NbSe$_2$H (R3m, No. 160) by r2SCAN+D3(BJ) => volume 17 Å³/atom
LaIn2Al (P4/mmm) by vdW-DF2 => lowest optical phonon at the zone centre (negative if imaginary) 46.83 cm⁻¹
ScGe2SbSeS4 (Cm) by DFT-LDA => energy of formation -0.8 eV/atom
TiRu$_4$Al$_3$ (I4/mmm, No. 139) by r2SCAN meta-GGA => density of states within about 0.2 eV of the Fermi level 0.715 states/eV per atom
SnGeSi$_6$ (P$\bar{4}$2m, No. 111), ε$_{biax}$ = +2.4% in the (001) plane by TASK => calculated band gap 0.6 eV
BiP5 (Cm) by HSE06+D3(BJ) => calculated band gap 0.6 eV
Ag$_2$CaSnS$_4$ (I$\bar{4}$2m, No. 121) by HSEsol => calculated smallest direct gap 2.024 eV
Cd$_2$MgSeTe$_2$ (Imm2, No. 44) by PBEsol+D3(BJ) => calculated smallest direct gap 0.867 eV